First-principles data

formula	space group	case	method	result
cubic spinel In5AgS8	F-43m, No. 216	-	DFT-PBEsol	lattice constant a 10.81 Å
diamond cubic Si	Fd-3m	Al substituting for Si, 1.85% Al	DFT (r2SCAN)	lattice constant a 5.450 Å; mean distance from the doped site to its 4 nearest neighbours 2.417 Å; change in volume per atom 0.567 %
Zr2Hf2CN3	R3m, No. 160	-	DFT-PBE	lattice constant a 3.251 Å; lattice constant c 31.84 Å
Pd2Cu3	P4/mmm	-	DFT (LDA)	lattice constant a 2.939 Å; lattice constant c 14.24 Å